Calculated properties

1. luzonite-type InGa3As4, electrons: r2SCAN+SOC (remark: The undoped crystal's own electrons and holes change the coefficient by 10 μV/K or more up to 10¹⁸ per cm³ at 900 K, and the second set's often at heavier doping and lower temperature too. Those values hang on the gap, and on giving electrons and holes the same relaxation time. r2SCAN usually makes a gap too narrow. HSE06 gives these bands a gap of 0.89 eV) Seebeck coefficient S at T = 900 K and doping concentration 1e+18 cm⁻³ -247 μV K⁻¹, Seebeck coefficient S at T = 900 K and doping concentration 1e+19 cm⁻³ -135 μV K⁻¹
2. monoclinic calcium vanadium nitride (Ca2VN3) (space group C2/c), holes: r2SCAN+SOC Seebeck coefficient S at T = 900 K and doping concentration 1e+18 cm⁻³ 769 μV K⁻¹, Seebeck coefficient S at T = 900 K and doping concentration 1e+19 cm⁻³ 571 μV K⁻¹, Seebeck coefficient S at T = 900 K and doping concentration 1e+20 cm⁻³ 373 μV K⁻¹, Seebeck coefficient S at T = 900 K and doping concentration 1e+21 cm⁻³ 179 μV K⁻¹
3. coesite (SiO2), holes: HSE06+SOC Seebeck coefficient S at T = 900 K and doping concentration 1e+18 cm⁻³ 825 μV K⁻¹, Seebeck coefficient S at T = 900 K and doping concentration 1e+19 cm⁻³ 627 μV K⁻¹, Seebeck coefficient S at T = 900 K and doping concentration 1e+20 cm⁻³ 429 μV K⁻¹, Seebeck coefficient S at T = 900 K and doping concentration 1e+21 cm⁻³ 235 μV K⁻¹
4. monoclinic NaBaBO3 (space group C2/m), holes: HSE06+SOC (remark: The holes are so heavy that they may hop rather than move in bands, which the calculation assumes) Seebeck coefficient S at T = 900 K and doping concentration 1e+18 cm⁻³ 840 μV K⁻¹, Seebeck coefficient S at T = 900 K and doping concentration 1e+19 cm⁻³ 642 μV K⁻¹, Seebeck coefficient S at T = 900 K and doping concentration 1e+20 cm⁻³ 444 μV K⁻¹, Seebeck coefficient S at T = 900 K and doping concentration 1e+21 cm⁻³ 247 μV K⁻¹